Cu1 P1 Se5 Ti1 (space group P-1) by r²SCAN+rVV10 → slope of E_g versus pressure -25.2 meV/GPa, calculated hydrostatic deformation potential of the gap (dE_g/dlnV) 0.52 eV, calculated slope of the minimum direct gap vs. ln(V/V_0) 0.33 eV, bulk modulus B 20.7 GPa
As1 Cu1 O6 Pd1 (space group P-31c) by r²SCAN → bulk modulus 169 GPa
C20H24CoN14O4 (space group P-1) by r²SCAN+rVV10 → elastic constant C45 3.2 GPa, elastic constant C46 0.2 GPa, elastic constant C56 -1.0 GPa
Ni3 Sc2 Zn1 (space group P6_3/mmc) by r²SCAN → absorption cross section per particle volume (C_abs/V) for a small sphere immersed in water, 400 to 700 nm 17 μm²/μm³, absorption cross section per particle volume (C_abs/V) for a small sphere immersed in water, 700 to 1350 nm 3.9 μm²/μm³
Y2Ir4Ga3Ge (space group P-4m2) by r²SCAN → interband imaginary permittivity ε″ at 0.5 eV 61, interband imaginary permittivity ε″ at 0.75 eV 30, interband imaginary permittivity ε″ at 1 eV 29, interband imaginary permittivity ε″ at 1.25 eV 23, interband imaginary permittivity ε″ at 1.5 eV 24, interband imaginary permittivity ε″ at 2 eV 20
PdRhTe (space group P21/m) by r²SCAN → ρλ along the worst axis 23.1 ×10⁻¹⁶ Ω m²
Co1 Ir3 (space group Pmmm) by r²SCAN → volume per atom 13.5 Å3/atom
C13H18N2O5 (space group P2_1) by r²SCAN+rVV10 → mean Bader charge on carbon atoms 0.45 e, mean Bader charge on hydrogen atoms 0.15 e, mean Bader charge on oxygen atoms -1.19 e, mean Bader charge on nitrogen atoms -1.31 e